With the study of a defect in DD-RSH-CAM (with r2SCAN+rVV10's lattice and size correction), we obtain for the point defect Te_Cd in Cd2Zn2Te3Se in C2, no. 5 a donor ionisation energy EC − ED calculated with DD-RSH-CAM of 1.50 eV, an EA − E_VBM of the defect (DD-RSH-CAM) of 1.64 eV and a deepest defect level from the nearest band edge (DD-RSH-CAM) of 0.69 eV.
Calculations on KTmHgS3 in Cmcm, no. 63 with HSE (remark: 4f levels left out) yield a computed E_gap of 2.95 eV.
Calculations on a Nb5Ga4(10-11) slab in P63/mcm, no. 193 with r²SCAN yield a work function φ of 4.06 eV.
Calculations on Hf3NbO in Pm-3m, no. 221 with r2SCAN+rVV10 yield a density ρ of 12.32 g cm⁻³, an E_hull (compound itself excluded from the hull) of 83 meV/atom, a cohesion energy of 7.05 eV atom⁻¹ and a density of states at the Fermi energy of 0.48 per eV per atom.
With r2SCANh, we obtain for Ag8BiCd16Ga7S32 in Cm, no. 8 a computed band gap with SOC of 1.86 eV, a density ρ of 4.78 g cm⁻³ and an E_hull (compound itself excluded from the hull) of 15 meV/atom.
With r²SCAN, we obtain for Na2SnBi in Pbcm (element: Bi) a mean screening shift of the Bi 4f7/2 core level of -0.19 eV.
With r²SCAN, we obtain for Ho4PdGa12 in Im-3m, no. 229 a density ρ of 8.57 g cm⁻³, an E_hull (compound itself excluded from the hull) of -15 meV/atom and a density of states at the Fermi energy of 0.18 per eV per atom.
Calculations on a FeCo4Ni4(2 1 1) slab in I4/mmm, no. 139 with r²SCAN yield a work function φ of 4.47 eV.